First-principles data

compound	space group	case	theory	remark	surface formation energy [J m-2]
YZr₂Zn(110) surface	#99	7.0 Å film	hybrid DFT (HSE06)	doubtful: it includes the strain energy of another functional's geometry	1.31
NpAsS(100) surface	#129	3.8 Å film	DFT (r2SCAN)	-	0.66
CdSe(101) surface	#136	11.2 Å film	hybrid DFT (HSE06)	-	0.32
GdRu₂B₂(010) surface	#70	4.4 Å film	optPBE-vdW	doubtful: it includes the strain energy of another functional's geometry	1.92
SrLaAgSe3	P21/m	(100) surface, 7.6 Å film	hybrid DFT (HSE06)	-	0.69
ScTi₃(001) surface	#59	20.9 Å film	GAM	doubtful: it includes the strain energy of another functional's geometry	2.07
HfTiMoNi	F-43m	(110) surface, 8.8 Å film	hybrid DFT (HSE06)	doubtful: it includes the strain energy of another functional's geometry	2.31
HfRhAl(100) surface	#62	12.6 Å film	vdW-DF3-opt1	doubtful: it includes the strain energy of another functional's geometry	2.10
In₂MnTeO₈(010) surface	#65	10.4 Å film	DFT (PBEsol)	-	0.51
SrRu₂Ge₂(101) surface	#139	7.9 Å film	DFT (r2SCAN)	-	1.66
ScCuGe	P-62m	(10-10) surface, 5.6 Å film	DFT (PBEsol)	-	1.91
CdHgZnSe₃(010) surface	#8	8.4 Å film	optB86b-vdW	doubtful: it includes the strain energy of another functional's geometry	0.38
MgLa₄Cu(110) surface	#123	10.4 Å film	DFT (PBEsol)	-	0.87
TiAu₂Al(110) surface	#123	4.3 Å film	PET-OMat-S (machine-learned potential)	-	1.05
NbIr₃(101̄0) surface	#194	9.6 Å film	DFT (LDA)	doubtful: it includes the strain energy of another functional's geometry	3.36
NiSnSb(010) surface	#31	10.9 Å film	DFT (LDA)	doubtful: it includes the strain energy of another functional's geometry	1.46